Crystal  Space group  Functional  Energy of mixing from In5GaAs6 and In5GaN6 in the Cm structure [meV/atom]
In5GaAsN5  Cm  PBE  111.4